Simulation summary

* Ag7AuAlGeSb (space group Cm): PET-OMAD-S (machine-learned potential) volume 17.3 Å³ per atom